Simulation summary

Meep, on r2SCAN+U with the gap of HSE06 gives Sr2NiMoO6 (strontium nickel molybdate) (#87) (gap: HSE06, wavelength: 248, period: 100, width: 30, height: 100) an ER of the wire-grid polarizer (WGP) at 248 nm of 29.3 dB and a WGP transmission T (λ = 248 nm) of 54 %.